First-principles data

tetragonal Ba2TiSnO6 (P4/mmm, #123) / PBE0 / theoretical direct gap E_g,dir 4.184 eV
tetragonal barium peroxide, +2% strain along [100], no Poisson relaxation / WC / theoretical direct gap E_g,dir 1.994 eV
monoclinic ordered Sc0.5Al0.5N (Pm, #6) / DFT (PBE) / theoretical direct gap E_g,dir 0.768 eV
GeSe, sheet, +1.5% biaxial strain in its plane / DFT (PBEsol) / theoretical direct gap E_g,dir 0.994 eV